Calculated properties

When HfO$_8$SiZr$_2$ in Cmmm, No. 65 is calculated with PBE0, the computed smallest valence-to-conduction band gap at the same k-point is 4.846 eV.

When InLiO in P4/mmm, No. 123 (+0.8% biaxial strain parallel to (110)) is calculated with LDA, the strain perpendicular to the (110) plane is -0.824 %.